Simulation summary

- LiBSe2 (#122), -1.5% uniaxial deformation along [001]: DFT (PBEsol) me* 0.39 mₑ
- Ti2Co (#139), +2.4% uniaxial deformation along [110]: r2SCAN meta-GGA D(E) averaged from about 0.2 eV below to about 0.2 eV above EF 0.771 states/eV per atom, ⟨vF⟩ 3.357 10⁵ m/s, electron spin polarization in an energy window around EF 3.98 %, largest on-site spin moment 1.267 Bohr magnetons, strain energy 3.945 meV/atom, uniaxial stress (+ tensile, − compressive) 4.143 GPa
- Ga2Se2Te (I41md), +1% biaxial strain in the (100) plane, other dimensions held: HSE06 hybrid DFT mean nearest-neighbour (NN) spacing 2.463 Å, minimum first-shell coordination distance d_min of Ga 2.436 Å, longest Ga–X distance (X = first-shell neighbor) 2.572 Å
- YbOCl (R-3m): r2SCAN+D3(BJ) volume per atom 18.0 Å³ per atom